Formula, System, Functional, Remark, d_NN(B–O) at q = +4 [Å], Displacement of B from the lattice site in charge state +4 [Å], d_NN(B–O) at q = +3 [Å], Displacement of B from the lattice site in charge state +3 [Å], d_NN(B–O) at q = +1 [Å], Displacement of B from the lattice site in charge state +1 [Å]
normal spinel Al₂MgO₄, B at the Al position (B_Al), DD-RSH-CAM, this charge state isn't settled, 1.43, 0.77, 1.47, 0.63, 1.38, 0.94